Calculated properties

ωB97M-V/C-PCM//B3LYP-D4 predicts that water attack on the SiN_x model cluster Si(OH)3-NHSiH3 in the aqueous phase with rupture of the Si–N bond (2 further explicit waters, in pure water, an alternative to the lowest path found, associative path) (remark: this method missed its lab check; ωB97M-V's Si-N barriers are far below those from measured etch rates) has a ΔG‡ at 25 °C (maximum rise in G from the reactants or any prior minimum) of 107.2 kJ/mol.
harmonic transition-state theory on optB88-vdW//rev-vdW-DF2 gives the reaction CN* → C* + N* on Si-terminated HfSi(210) (axes b < c < a) (remark: the same calculation in rev-vdW-DF2 missed its lab check on barriers; the surface itself rearranges) a log10(k_f/s⁻¹) at 200 °C of 6.1, a log10(k_f/s⁻¹) at 300 °C of 7.3, a log10(k_f/s⁻¹) at 400 °C of 8.2 and a 300 °C reverse rate constant per site at unit coverages, log10(k/s⁻¹) of 4.3.
r2SCAN-D4/SMD//B3LYP-D4 with no outer waters predicts that the aqueous conversion of [Zr(H3SiO4)2(OH)3(H2O)]⁻ (distorted octahedral, singlet, ligand bound by 2 O, protonated at O ×6) to [Zr(H2SiO4)(H3SiO4)(OH)2(H2O)2]⁻ (octahedral, singlet, ligand bound by 2 O, protonated at O ×5) (balanced by liquid water; ligand, in any protonation state: silicate) (remark: not checked against measurements) has a ΔG°(25 °C) of 18.7 kJ/mol.
HSE06 predicts that gold on the zirconium site in baddeleyite (zirconia) (charge +2, spin 1/2, about C1 symmetry, nucleus: O with 1 Au at 2.07 Å and 3 Zr at 2.25 to 2.61 Å, 2.56 Å from the atom with the most spin) has a ¹⁷O A_iso of -11.5 MHz, an electron–nuclear dipolar coupling constant T for ¹⁷O (A∥ = A_iso + 2T) of -9.68 MHz, a C_Q(¹⁷O) of -8.26 MHz, an asymmetry parameter η of 0.20, a net unpaired spin inside the atomic Voronoi polyhedron of 0.057 electrons and a spin-up minus spin-down s occupation in the atom's PAW sphere of 0.002 electrons.
HSE06 predicts that a Si atom (bonded to 1 H at 1.72 Å and 4 Si at 2.33 to 2.53 Å; bonded to the added H; 7.4 Å into the Si from the Si/SiO2 interface at the channel's upper face) at interstitial H (charge -1; 7.4 Å into the Si from the Si/SiO2 interface at the channel's lower face) in a stack of film of ZrO2 on SiO2-covered Si(001) (remark: one small model of the interface) has an IAO-derived net atomic charge q(Si) in the ground state of 0.07 e.
HSE06//r2SCAN+rVV10 predicts that the reaction NH2(surface) + HCl(g) → Cl(surface) + NH3(g) on Cl-for-NH2 exchanged GaN(10-10) at 4.1 per nm², with one NH2 on each top Ga and one H on each top N before the exchange (0.99 nm² cell) (remark: not checked against measurements) has an average reaction energy from zero to this coverage of -1.04 eV and an average reaction energy from 2.0 per nm² to this coverage of -0.93 eV.
r2SCAN+rVV10 gives the band of the O-H stretch of hydrogen-bonded OH bonded to Si (one mode per cell) at the reacting site before the step O-HfCl3* + iPrOH → O-HfCl2(OiPr)* + HCl (earlier: HfCl4 binds at O-H and loses Cl as HCl) on α-cristobalite SiO2(101) with 4.9 single silanols per nm² (1.6 nm² cell) (remark: such values missed their lab check in r2SCAN+rVV10) a harmonic frequency ω of 3634 cm-1 and an ω_harm (D in place of H) of 2647 cm-1.
PBEsol ΔSCF on HSE06 geometries predicts that an In atom (bonded to 5 O at 2.09 to 2.17 Å and 1 F at 2.21 Å; bonded to the added F; 4.4 Å into the amorphous InGaZnO4 from the interface) at an O vacancy with added H and F (charge +2; 2.9 Å into the amorphous InGaZnO4 from the interface) in a stack of amorphous SiO2 on amorphous InGaZnO4 (remark: atoms' shifts narrowly missed their lab check; one small model of the interface; includes a wider rearrangement of the stack) has an In 3d binding energy shift relative to the average inside the defect-free amorphous InGaZnO4 of 0.40 eV, an initial-state contribution to the In 3d core-level shift relative to the mean line position inside defect-free amorphous InGaZnO4 of 0.39 eV and a core-hole screening part of the indium 3d XPS peak shift from the mean position inside the defect-free amorphous InGaZnO4 layer of 0.01 eV.
r2SCAN+rVV10//rev-vdW-DF2 predicts that HCOOH* → COOH* + H* on acac-precovered Ir(211) (1.6 acac/nm²) (1.82 nm² cell, acac: acetylacetonate) (remark: the same calculation in rev-vdW-DF2 missed its lab check on clean surfaces' barriers; the layer has a lower arrangement that the search missed; counts from the reactant's rearranged layer; the top may be too high, as its layer is in a higher form than the reactant's; the search may have missed a lower arrangement of the layer; any barrier to entering the layer is left out) has a transition-state energy referenced to the vapor-phase reactant of -1.01 eV.
r2SCAN+rVV10 predicts that a slab model of the orthorhombic Pca21 Hf0.5Zr0.5O2 (001) surface (free-standing, 6 cation layers) (polar axis c, Hf and Zr in alternate planes, with 1 × (O replaced by N on the positive face and H⁺ added on the negative face) per 26 Å² cell) (remark: not checked against measurements) has a distance between cation planes 1 and 2, counting from the positively polarised side of 2.205 Å.
r2SCAN+rVV10 gives a free-standing (10-10) film of 10 cation layers cut from α (corundum, R-3c) Ga2O3 (indexed on a 5.0 × 5.0 × 13.4 Å cell, with 7 H2O taken up on each face per 67 Å² cell) (remark: not checked against measurements; some molecules are loosely bound and turn easily; sensitive to the arrangement of H) a mean d(M–O_3c) on the higher-E_vac face of 1.96 Å, a Bader charge averaged over O atoms bound to 3 cations on the face of higher vacuum level of -1.32 e, an average bond length of OH bonded to 1 cation on the surface with the higher vacuum level of 1.91 Å, a mean q_Bader of OH bound to 1 cation (face with higher E_vac) of -0.66 e, a mean bond length of OH with 2 nearest-neighbour cations at the face of higher vacuum energy of 1.97 Å and an average Bader charge of OH bonded to 2 cations on the surface with the higher vacuum level of -0.67 e.
rev-vdW-DF2 predicts that HBr(ads) on Si-terminated t-WSi2(112) (Br precoverage = 6.4 nm⁻²) (1.24 nm² cell) (remark: the surface itself rearranges; the layer has a lower arrangement that the search missed) has a Br–H bond length in the adsorbate of 1.45 Å.
PBEsol ΔSCF on r2SCAN+rVV10 geometries gives a B atom (bonded to 3 C, and to 3 Ru of the surface) of intact adsorbed BMe3 on clean Ru(0001) (coverage 0.99 per nm²) (remark: its lab check passed, but had no case like this) a binding energy of the B 1s photoemission line (zero at the Fermi level, calibrated using one measured line) of 188.96 eV.
HSE06 predicts that a substitutional antimony dopant complexed with a substitutional antimony dopant in Si (silicon) (net spin 0 μB at charge +2 and 1 μB at charge +1) (remark: the pair isn't bound at some charges; depends on the cell's size; such values missed their lab check) has an E(q = +2, R_eq of q = +1) − E(q = +2, R_eq of q = +2) of 0.01 eV, a S_HR in charge state +2, from the geometry of charge state +1 of 0.46, an effective phonon energy ħΩ in charge state +2, along the +2/+1 configuration coordinate of 26 meV, an E(q = +1, R_eq of q = +2) − E(q = +1, R_eq of q = +1) of 0.01 eV, a S_HR in charge state +1, from the geometry of charge state +2 of 0.44 and an effective phonon energy ħΩ in charge state +1, along the +2/+1 configuration coordinate of 24 meV.
ωB97X-D3(BJ) predicts that the metathesis reaction TaH3F2 + SiH4 → TaH4F + SiH3F in the gas phase has an entropy of reaction at 298 K and 1 bar of 28.0 J/(mol K) and a ZPE contribution to the enthalpy of reaction of -3.9 kJ/mol.
CCSD(T)//ωB97X-D3(BJ) gives the gas-phase dissociation SnCl3(SMe) → SnCl3 + SMe (remark: not checked against measurements) a ΔE_diss(0 K) of 2.81 eV.
r2SCAN+rVV10//rev-vdW-DF2 predicts that the reaction Si2Cl6* → SiCl2SiCl3* + Cl* on Ni-terminated δ-Ni2Si(100) (axes b < a < c) precovered with 3.8 CO per nm² (1.05 nm² cell) (remark: the same calculation in rev-vdW-DF2 missed its lab check on clean surfaces' barriers; the layer rearranges into a higher form than its reference, and a lower one may exist; any barrier to entering the layer is left out; DFT didn't follow the whole path) has a transition-state energy referenced to the vapor-phase reactant of -0.28 eV.
rev-vdW-DF2//r2SCAN+rVV10 predicts that initially clean diamond(100)-(2×1) with symmetric dimers after adsorption of 4.0 Cl atoms per nm² (1.01 nm² cell) (remark: r2SCAN+rVV10 missed its lab check on level shifts; r2SCAN+rVV10's magnetism here may be an artefact) has a vacuum-level shift ΔE_vac from the unmodified surface, with the slab-interior potential as reference of 0.01 eV.
r2SCAN-D4//ωB97X-D3(BJ) gives the protonolysis reaction Ta(OH)F4(g) + H2O(g) → Ta(OH)2F3(g) + HF(g) (remark: the same calculation in ωB97M-V missed its lab check on activation energies; the saddle lies below the separated products) an enthalpy of the singlet transition state relative to the separated reactants at 298 K of 8.1 kJ/mol.
DD-PBE0 on HSE06 geometries predicts that Si on Hf's site next to W on Hf's site in monoclinic HfO2 (P21/c) (charge +1, spin 1/2, about C1 symmetry, nucleus: O with 1 W at 1.99 Å and 2 Hf at 2.10 to 2.14 Å, 1.99 Å from the atom with the most spin) has a ¹⁷O A_iso of 1.89 MHz, an electron–nuclear dipolar coupling constant T for ¹⁷O (A∥ = A_iso + 2T) of -5.92 MHz, a C_Q(¹⁷O) of -2.68 MHz and a net unpaired spin inside the atomic Voronoi polyhedron of 0.043 electrons.
HSE06 predicts that scandium on the silicon site in 3C-silicon carbide (#216) (3C polytype, charge 0, spin 1/2, about C3v symmetry, nucleus: Si with 4 C at 1.88 to 1.89 Å, 3.3 Å from the atom with the most spin, mean of 3 alike) (remark: the isotropic part lacks core polarization) has a smallest-magnitude principal value of the ²⁹Si hyperfine tensor of 1.88 MHz, a ²⁹Si principal hyperfine coupling constant (intermediate in magnitude) of 2.82 MHz and a ²⁹Si principal hyperfine coupling constant of largest magnitude of 3.19 MHz.
RPBE on r2SCAN+rVV10 geometries predicts that a polar orthorhombic Hf0.5Zr0.5O2(111) thin film (space group Pca2_1) with iridium (111) top and bottom electrodes shorted together (6 cation planes thick, ordered alloy, fcc Ir strained to fit the film, abrupt single-domain model, polarization counted from cubic fluorite, with 1/2 N added for each outermost cation at its top interface, polarized away from the top interface) (remark: the same calculation in HSE06 missed its lab check) has a Schottky barrier for electrons Φ_Bn (P away from the contact) of 2.54 eV, an electron Schottky barrier height with polarization pointing toward the interface of 2.08 eV, a p-type Schottky barrier with polarisation pointing away from the interface of 1.58 eV and a hole Schottky barrier height with polarization pointing toward the interface of 2.04 eV.
transition-state theory with Eckart tunneling on PW6B95-D3(BJ)//ωB97X-D3(BJ) gives the gas-phase ligand-exchange reaction Hf(N(CH3)2)4 + SiCl4 → Hf(N(CH3)2)3Cl + SiCl3N(CH3)2 (remark: not checked against measurements; a far lower saddle may exist; overstated, as the saddle lies below the reactants) a log₁₀ of the rate coefficient in cm³ molecule⁻¹ s⁻¹ at 100 °C in the high-pressure limit of -9.8, a log₁₀ of the rate coefficient in cm³ molecule⁻¹ s⁻¹ at 200 °C in the high-pressure limit of -11.0, a log₁₀ of the rate coefficient in cm³ molecule⁻¹ s⁻¹ at 300 °C in the high-pressure limit of -12.0 and a log₁₀ of the rate coefficient in cm³ molecule⁻¹ s⁻¹ at 400 °C in the high-pressure limit of -12.6.
LDA gives wurtzite CaO in which 2 Ca atoms are replaced by Zn, in 16 formula units (one quasi-random cell, stress-free) (remark: not checked against measurements; the wurtzite cell's phonons weren't tested) a polymorph energy relative to rock salt of 168.5 meV per formula unit.